First-principles data

compound & symmetry & case & method & remark & CBM depth below vacuum [eV] \\
\hline
(112) Mo2PrTlO8 surface & #126 & outermost layer O, subsurface O and O, from the bulk band edges & hybrid DFT (HSE06) & 4f levels left out & 3.0 \\
(110) ZnCu2SiSe2S2 surface & #5 & outermost layer half a plane of Zn, subsurface S, from the bulk band edges & DFT (r2SCAN) & - & 4.0 \\
(011) thorium diselenide surface & #62 & outermost layer Se, subsurface Se and Th, from the bulk band edges & hybrid DFT (HSE06) & - & 4.5 \\
(101) DyPS4 surface & #142 & outermost layer 3 S, subsurface Dy2S2, from the bulk band edges & DFT (r2SCAN) & 4f levels left out & 3.7 \\